DFT results

Al₄P₃Bi in I-42m, #121, constrained to the Ga₄P₃Bi lattice | PET-OMAD-S (machine-learned potential) | bulk modulus K 74 GPa
SiMnSe4 in C2/m, on the lattice of TiMnSe4 | rVV10 | bulk modulus K 32 GPa
SnCdTi₆ in Pmm2, #25 | PET-OMAD-S (machine-learned potential) | bulk modulus K 111 GPa
Ti2Ru2CoCuAl2 in P-4m2 | PET-OMat-S (machine-learned potential) | bulk modulus K 180 GPa
MnMg₃O₄ in Cmmm, #65 | DFT (PBEsol) | bulk modulus K 159 GPa
Al₄Ni₅W in P4/mmm, #123 | PET-OMat-S (machine-learned potential) | bulk modulus K 177 GPa
InCdAg₆ in P4/mmm, #123 | WC | bulk modulus K 115 GPa
InScY₂N in P4/mmm, #123 | r2SCAN meta-GGA | bulk modulus K 97 GPa
V₂La₂Si₃ in C2/m, #12 | PET-OMat-S (machine-learned potential) | bulk modulus K 64 GPa
PtRhV₂ in Cmmm, #65 | DFT (PBEsol) | bulk modulus K 262 GPa
antiperovskite tetramanganese nitride in Pm-3m, #221 | HSE06 hybrid DFT | bulk modulus K 116 GPa
HfAlScMgO₆ in R3, #146, constrained to the MgAlGaHfO₆ lattice | DFT (PBEsol) | bulk modulus K 230 GPa